r2SCAN+rVV10 run on non-crystalline silicon oxycarbide containing 9 atom % C but no H (simulation cell Si42C10O64), reaction Si-C + H2S → Si-SH + H-C of one molecule with one Si-C bond, site: 1.97 Å Si–C bond selected for low product energy, Si coordinated by 3 O and 1 C, leaving C by 4 Si, angles to the bond 100°, 110° and 111° (remark: the glass is a bond-switching model) finished: ZPE correction to the energy of the reactant complex (relative to the isolated molecule and pristine glass) = 0.05 eV, ZPE correction to ΔE_rxn (relative to the separated gas molecule and glass) = 0.16 eV
r2SCAN+rVV10 run on non-crystalline La2Si2O7, reaction La-O + NH3 → La-NH2 + H-O of one molecule with one La-O bond, at one typical 2.68 Å bond of the attacked LaO7 unit, leaving-group O attached to 1 Si and 3 La, its other bonds at 88°, 102° and 105° to this one (remark: a learned potential made the glass; other bonds change too; includes a lasting rearrangement of the glass) finished: ZPE correction to the energy of the reactant complex (relative to the isolated molecule and pristine glass) = 0.16 eV, ZPE correction to ΔE_rxn (relative to the separated gas molecule and glass) = 0.08 eV
r2SCAN+rVV10 run on amorphous InGaZnO4, reaction Ga-O + CH3OH → Ga-OCH3 + H-O of one molecule with one Ga-O bond, at one 1.91 Å bond picked for a low transition state, with the attacked Ga bonded to 5 O, and the leaving O to 2 Ga and 1 In at angles of 104° and 105° to the bond (remark: a learned potential made the glass; other bonds change too) finished: ZPE correction to the energy of the reactant complex (relative to the isolated molecule and pristine glass) = 0.12 eV, ZPE correction to ΔE_rxn (relative to the separated gas molecule and glass) = 0.12 eV
r2SCAN+rVV10 run on non-crystalline As2Se3, reaction Se-Se + H2O → Se-OH + H-Se of one molecule with one Se-Se bond, at one 2.46 Å bond picked for a low transition state, with the attacked Se bonded to 1 As and 1 Se, and the leaving Se to 1 As and 1 Se at an angle of 80° to the bond (remark: a learned potential made the glass) finished: ZPE correction to the energy of the reactant complex (relative to the isolated molecule and pristine glass) = 0.06 eV, zero-point energy correction to the transition-state energy relative to the free gas and the empty glass = -0.04 eV, ZPE correction to ΔE_rxn (relative to the separated gas molecule and glass) = -0.01 eV